First-principles data

## elemental tantalum [Im-3m, no. 229], Ga_Ta at the 1/2⟨111⟩ edge dislocation, 1/2⟨111⟩(110) slip system, dislocation line along ⟨112⟩, one defect every 8.0 Å along the dislocation
PBEsol results
shortest bond length of Ga at the dislocation core: 2.58 Å
Löwdin charge on Ga at the dislocation core: -0.76 e
distance of the lowest-energy site from the dislocation core centre: 0.8 Å
ΔV/V (Voronoi) of its most favorable site in the clean core: -2.7 %

## indium monophosphide [F-43m, no. 216], Ga_In substitutional defect at a 90° Shockley partial with In core, Burgers vector 1/6⟨112⟩, line along ⟨110⟩, glide plane (111), core structure: glide set, with the double-period reconstruction, one defect per 16.7 Å of line
r²SCAN results
shortest interatomic distance from Ga in the bulk crystal (charge state 0): 2.40 Å
net charge on the gallium atom from Löwdin population analysis, for the bulk defect with total charge 0: 0.15 e
bulk defect relaxation volume (q = 0): -12.1 Å³